Simulation summary

vanadium(V) oxide (space group I4/mmm, No. 139), at 10 GPa | r²SCAN | density of states within about 0.2 eV of the Fermi level 0.218 states/eV per atom
PbSi2CGe2 (space group Imm2), on the lattice of SnSi2CGe2 | SCAN | density of states within about 0.2 eV of the Fermi level 0.017 states/eV per atom
MnCrEu2Sb4 (space group Imm2, No. 44) | PBE (remark: doubtful) | density of states within about 0.2 eV of the Fermi level 0.961 states/eV per atom | spin polarisation near the Fermi level 3.68 %
TiZrSi2 (space group Pmmm, No. 47) | revPBE | density of states within about 0.2 eV of the Fermi level 0.518 states/eV per atom | mean Fermi velocity 4.427 10⁵ m/s
CuPt-ordered Ga2AsSb (space group R3m), -1.5% uniaxial strain along [0001] | PBEsol | density of states within about 0.2 eV of the Fermi level 0.029 states/eV per atom | energy relative to the unstrained cell 2.076 meV/atom | uniaxial stress, positive in tension -1.655 GPa
cubic scandium mononitride, -1.2% uniaxial strain along [110] | PBE | density of states within about 0.2 eV of the Fermi level 0.025 states/eV per atom
GeTeSe4 (space group Cmmm, No. 65), at 3 GPa | PBEsol (remark: doubtful: the cell's symmetry or starting geometry may have kept it from a lower structure) | density of states within about 0.2 eV of the Fermi level 0.518 states/eV per atom
HgTa3 (space group Pm-3m, No. 221) | RPBE | density of states within about 0.2 eV of the Fermi level 1.275 states/eV per atom | mean Fermi velocity 3.577 10⁵ m/s